Calculated properties

crystal & space group & theory & remark & result \\
\hline
FeSSe & Pmn21, #31 & GGA-PBEsol & - & bulk modulus 154 GPa \\
Au3Zn & P4/mmm, #123 & r²SCAN & - & resistivity at 300 K 6.7 μΩ cm \\
Mg3Zn4S5Se2 & R3m & SevenNet-0+D3(BJ) (machine-learned potential) & - & lowest optical phonon at the zone centre (negative if imaginary) 29.84 cm⁻¹ \\
GaIn6N8Sc & P3m1, #156 & r²SCAN & - & lattice constant a 3.499 Å; lattice constant c 22.52 Å; density 6.370 g/cm³; mean distance to the nearest neighbour 2.106 Å \\
GeMg2P4Si & I-4, #82 & r²SCAN & - & density 2.644 g/cm³; mean distance to the nearest neighbour 2.335 Å; lattice constant a 5.744 Å; lattice constant c 10.40 Å; mean distance from the P site to its 4 nearest neighbours 2.418 Å \\
BaNbO7SrTa & P1, #1 & DFT-LDA & doubtful: it includes the strain energy of another functional's geometry & formation energy -3.21 eV per atom \\
As4GaIn4P & Imm2, #44 & GGA-PBEsol & - & longitudinal speed of sound in a polycrystal 4.290 km/s; transverse speed of sound in a polycrystal 2.354 km/s; elastic Debye temperature 262.3 K \\
BiRuTa & F-43m, #216 & GGA-PBEsol & - & bulk modulus 174 GPa \\